At the PBEsol level, a (010) slab of Au1 La1 (Cmcm, #63) (t_film = 5.7 Å) shows an electron work function of 2.65 eV.
According to r2SCAN+rVV10, the (010) surface of GaAlO3 (Cc) (8.4 Å film) has an E_vac − E_VBM of 7.41 eV.
According to GLLB-SC, Zn3CdTe4 (P-43m) has a calculated band gap of 1.69 eV.
According to HSE06, Te substituting for S (next to 3 Mo) in MoVS4 (P-6m2) (1 in 16) has a net spin magnetic moment per cell of 4.012 Bohr magnetons and a largest atomic spin magnetic moment of 1.007 Bohr magnetons.
According to PBE, Sc_Al (site 3 of 4) in Al4 Ga1 In1 N6 (P3m1, #156) (1/16 substitution) has an a-axis lattice constant of 3.229 Å, a c lattice constant of 15.73 Å, an average of the 4 shortest interatomic distances from the doping site of 2.063 Å and a change in average atomic volume of 1.377 %.
At the PBE+D3 level, a (0001) slab of Au1 In1 Sn1 (R-3m, #166) (t_film = 15.3 Å) (remark: doubtful: it includes the strain energy of another functional's geometry) shows an E_surf of 0.63 J/m².
At the PBEsol level, Cr1 Nb1 O4 (I-4m2, #119) shows an enthalpy of formation of -2.41 eV/atom.
According to PBE+D3(BJ), Hf1 S8 Sn3 (P1, #1) has an a-axis lattice constant of 3.645 Å, a cell length b of 6.354 Å and a c lattice constant of 12.19 Å.